First-principles data

With EV93, we obtain for K2CuAuCl6 (I4/mmm) (remark: doubtful: the result may have an error that comes from the set-up or the analysis) an optical reflectivity at a wavelength of 589 nm of 17.19 %.